DFT results

orthorhombic MgHgZnTe<sub>3</sub> in C222<sub>1</sub>, No. 20
functional: SevenNet-l3i5+D3(BJ) (machine-learned potential)
average volume per atom: 32 A^3/atom

orthorhombic Fe<sub>5</sub>Co<sub>3</sub> in Cmmm, No. 65, +1.5% biaxial strain in the (001) plane
functional: SevenNet-0 (machine-learned potential)
remark: doubtful: it relaxed to a cell whose proportions differ from the given one's by over 8%
strain energy: 3.800 meV/atom
mean in-plane stress σ<sub>∥</sub> (positive = tensile): 3.694 GPa

trigonal ScCu<sub>2</sub>GaO<sub>4</sub> in P-3m1, No. 164, +3% biaxial strain in the (0001) plane
functional: DFT-r2SCAN
average volume per atom: 12 A^3/atom

InTe, nanosheet
functional: DFT-PBEsol
E<sub>vac</sub> − E<sub>VBM</sub>: 5.5 eV

trigonal GaAl<sub>5</sub>P<sub>3</sub>As<sub>3</sub> in P3m1, No. 156, +2% biaxial strain in the (0001) plane, other dimensions held
functional: GFN1-xTB (tight binding)
strain energy: 8.390 meV/atom
mean in-plane stress σ<sub>∥</sub> (positive = tensile): 2.913 GPa

orthorhombic Cu<sub>6</sub>GeGa in Pmm2, No. 25, on the lattice of Cu6SnGa
functional: DFT-PBEsol
computed bandgap energy: 0.0 eV

orthorhombic WTeMoO<sub>9</sub> in Amm2, No. 38
functional: MACE-MPA-0 (machine-learned potential)
average volume per atom: 14 A^3/atom

monoclinic Bi<sub>7</sub>As<sub>3</sub> in Cm, No. 8
functional: DFT (LDA)
computed bandgap energy: 0.0 eV

orthorhombic AuAlF<sub>4</sub> in Cmmm, No. 65
functional: PBE+D3(BJ)
lowest zone-centre optic mode frequency (negative when imaginary): -52.46 cm⁻¹

Mg2ZnO3 in P-3m1, +0.5% biaxial strain in the (11-20) plane
functional: WC
m<sub>e</sub>*: 0.31 m0

SbI<sub>3</sub>, nanosheet, +1.6% biaxial strain in its plane
functional: DFT-PBEsol
computed bandgap energy: 2.2 eV

SbB6N7 in Fmm2
functional: PBE+D3(BJ)
computed bandgap energy: 0.0 eV

monoclinic TiMo<sub>2</sub>NbO<sub>8</sub> in C2/m, No. 12
functional: DFT-r2SCAN
remark: not the ground state; doubtful: it includes the strain energy of another functional's geometry
formation energy from the elements: -2.6 eV atom⁻¹

tetragonal LaVO<sub>2</sub>S in P4/mmm, No. 123
functional: SevenNet-l3i5 (machine-learned potential)
remark: without LO-TO splitting
highest-frequency Γ mode without LO–TO splitting: 433 cm⁻¹

Hf3ZrCN3 in R3m
functional: DFT-PBE
average volume per atom: 12 A^3/atom

monoclinic Sc<sub>4</sub>Y<sub>3</sub>N<sub>7</sub> in C2/m, No. 12
functional: PET-OMat-S (machine-learned potential)
average volume per atom: 13 A^3/atom